[B3LYP-D4/C-PCM with 12 explicit outer waters] aqueous-phase [Fe(C4H4O6)(OH)(H2O)4]−, octahedral, quintet, ligand bound by 1 carboxyl O, protonated at alcohol O ×2; ligand, in any protonation state: L-tartrate: mean bond length from Fe to the ligand's carboxyl O = 2.092 Å, mean bond length from Fe to hydroxide = 1.986 Å, mean bond length from Fe to water = 2.260 Å, number of hydrogen bonds donated to the outer waters = 6, number of hydrogen bonds accepted from the outer waters = 9